DFT results

CsCl-type KH in Pm-3m, -1.2% biaxial strain in the (001) plane
functional: HSE06
softest optical mode frequency at q = 0 (negative if unstable): 417.3 cm^-1

rhombohedral GdRbO2 in R-3m, rhombohedral
functional: PBEsol
softest optical mode frequency at q = 0 (negative if unstable): -77.18 cm^-1